Simulation summary

According to HSE06+D3, C14H8S2 (P21/c) (at 4 GPa) has an average volume per atom of 9.2 A^3/atom.
According to DFT-r2SCAN, orthorhombic Ni2PtMn (Pmmm) (remark: doubtful) has an average volume per atom of 12.7 A^3/atom.